DFT results

Q: What does rev-vdW-DF2//r2SCAN+rVV10 give for the etch step (*O)2SiF2 + CF3(g) → (*O)SiF2(CF3) + *O• (CF3• breaking the Si-O back bond, from the Si side; once the site has reacted with 1 HF) on amorphous SiO₂ with 4.1 F/nm² (four-coordinate silicon site, initial bond distances 1.56 and 1.57 Å to fluorine, 1.60 and 1.60 Å to oxygen, 1.45 nm² cell) (remark: r2SCAN+rVV10 missed its lab check on barriers; one patch of a glass that a learned potential made; one site of one small amorphous model; semilocal DFT tends to lower or remove radicals' barriers; the surface is metastable, as it has a lower form)?
A: The activation barrier (from the adsorbed state) is 2.33 eV, the transition-state energy (relative to the separated reactants) is 2.15 eV, the reverse barrier is -0.01 eV and the overall barrier (largest rise from any state to a later one) is 2.34 eV.

Q: What does r2SCAN+rVV10 give for the reaction Si3H8(g) → Si3H7* + H* (dissociative adsorption) at the two atoms of one dimer (bare Ge and bare Ge) on clean Ge(001)-2×1 (2.56 nm² cell) (remark: this method missed its lab check on barriers)?
A: The activation barrier (from the adsorbed state) is 0.49 eV, the transition-state energy (relative to the separated reactants) is -0.26 eV, the reverse barrier is 1.71 eV and the overall barrier (largest rise from any state to a later one) is 0.49 eV.